First-principles data

crystal; space group; case; method; remark; result
Sr and Zr co-doped wurtzite GaN (12.5% and 12.5% of cation sites, respectively); -; fully relaxed, single Ga36Sr6Zr6N48 SQS; DFT-HSE06; not checked against measurements; "static permittivity perpendicular to c (at fixed strain) 11.44; static permittivity along c (at fixed strain) 13.14"
oxygen vacancy (V_O) in low-density amorphous InGaZnO4 (ρ = 5.53 g/cm³); -; structure 4, 168 atoms per cell, E_F = E_C, μ = ½E(O2); HSE06 (relaxed in HSE06); "a learned potential made the glass; not checked against measurements; corrected for the glass's own relaxation"; formation energy at the most stable site (charge +2) 2.71 eV
the reaction CNC(CH3)(O)NC* → CH3C(O)NC* + CN* on Rh(111); -; -; RPBE//rev-vdW-DF2; not checked against measurements; reaction energy (each species adsorbed separately) -0.95 eV
orthorhombic MoN; Pnma, orthorhombic; bound H–vacancy pair, with the vacancy on the Mo site,, H coordinated by 1 N; DFT-r2SCAN; -; "vibrational energy ħω of H in the fixed host (lowest of three modes) 89 meV; vibrational energy ħω of H in the fixed host (middle of three modes) 126 meV; vibrational energy ħω of H in the fixed host (highest of three modes) 383 meV"
clean Cu(111); -; "Si2Cl6 adsorbed on a full inhibitor layer of butanethiol (bound by BuSH → C4H9S* + ½ H2; 6.1 per nm²), supercell area of 1.48 nm²"; r2SCAN+rVV10; not checked against measurements; molecular adsorption energy (negative if bound) -0.32 eV
the reaction CH3C(CH)N* + O* → CH3C(C)N* + OH* on Co(0001); -; -; harmonic transition-state theory on RPBE//rev-vdW-DF2; -; "log10 of the forward rate constant in s⁻¹ (200 °C, per site at unit coverages) 0.9; log10 of the forward rate constant in s⁻¹ (300 °C, per site at unit coverages) 3.0; log10 of the forward rate constant in s⁻¹ (400 °C, per site at unit coverages) 4.6; log10 of the backward rate constant in s⁻¹ (300 °C, per site at unit coverages) 6.1"
reaction AlCl3(CO)(g) + e⁻ → AlCl2(CO)⁺(g) + Cl⁻(g) + e⁻; -; -; PBE0-D3(BJ)//ωB97X-D3(BJ); not checked against measurements; thermochemical threshold energy at 0 K 8.56 eV
hafnon (HfSiO4); -; K_i; DFT-r2SCAN; -; Bader charge of the K atom (defect charge +1) 0.70 e
4H-SiC; -; nearest-neighbor Si_C–Va_C pair, 4H polytype, charge +1, spin 1/2, on the quasi-cubic site of C and the quasi-cubic site of C, about C1 symmetry, nucleus: Si with 2 C at 1.89 Å and 2 Si at 2.20 to 2.56 Å, 3.2 Å from the atom with the most spin; PBEsol on HSE06 geometries; -; net spin on the atom (in its Voronoi cell) 0.106 electrons
aqueous conversion of [Ta(HCO3)(OH)4(H2O)] (distorted octahedral, singlet, ligand bound by 1 O, protonated at O) to [Ta(CO3)(OH)3(H2O)] (octahedral, singlet, ligand bound by 2 O); -; "balanced by liquid water; ligand, in any protonation state: carbonate"; PBE0-D3(BJ)/SMD//B3LYP-D4 with no outer waters; not checked against measurements; standard Gibbs energy change at 25 °C -6.0 kJ/mol
neutral V atom interacting with a neutral Mn atom in vacuum; -; most stable electronic state found within the spin-unrestricted approach; scalar-relativistic r2SCAN; -; "net number of unpaired spins (0.5 Å apart) 2; net number of unpaired spins (0.6 Å apart) 0.00; net number of unpaired spins (0.7 Å apart) 0.00; net number of unpaired spins (0.8 Å apart) 0.00; net number of unpaired spins (0.9 Å apart) 0.00; net number of unpaired spins (1 Å apart) 0.00"
nickel cluster (n = 3) on a bare MgO(100) substrate; -; energetically preferred flat adsorption geometry; r2SCAN+rVV10; -; "shortest Ni-Ni distance within the cluster 2.30 Å; shortest distance to a surface O atom 1.98 Å; net Bader charge on the cluster -0.33 e; net Hirshfeld spin moment on the cluster 4.0 μB; adhesion energy against the free cluster frozen in this shape (positive if bound) 3.47 eV"
ferroelectric orthorhombic (Pca2_1) ZrO2 with 3.12% uncompensated oxygen vacancies (per O site); -; (001)-oriented film, +2% biaxial strain, Zr32O62 supercell; r2SCAN+rVV10; -; "mean Bader charge of Zr 2.61 e; mean Bader charge of O -1.35 e"
the CsCl-type NiAl(110) / 6.9 C atoms per nm² / CsCl-type NiAl(110) junction; -; listed from the bottom up, close-packed rows parallel; DFT-r2SCAN; "an idealized interface; a lower structure may exist"; net Bader charge per area of the C -7.4 e/nm²
gas-phase ion-pair formation e⁻ + Al(SiMe3)Cl2 → Al(SiMe3)Cl⁺ (rearranged) + Cl⁻ + e⁻; -; -; B2GP-PLYP-D3(BJ)//ωB97X-D3(BJ); not checked against measurements; thermochemical threshold energy at 0 K 7.37 eV
SiClI_ads → SiI_ads + Cl_ads on silicon-terminated NbSi2(10-12); -; -; rev-vdW-DF2; -; "Cl-Si distance in the transition state (breaking bond) 2.52 Å; magnitude of the transition state's imaginary frequency (rigid slab) 93 cm-1; net Bader charge on the adsorbate in the transition state -0.54 e; zero-point correction to the forward barrier -0.01 eV"